Calculated properties

Formula & Symmetry & Case & Theory & Distance of the Mg atom from the lattice site, charge +1 [Å] \\
\hline
β-Ga2O3 & C2/m & Mg on Ga's site, on the 4i site with 6 O neighbours at a mean 2.00 Å & DD-RSH-CAM & 0.19 \\